The (0001) ESF in cadmium selenide CdSe in P6<sub>3</sub>mc was studied in PBEsol on r²SCAN geometries (remark: not checked against measurements), where its fault energy per unit area equals -4.7 mJ/m².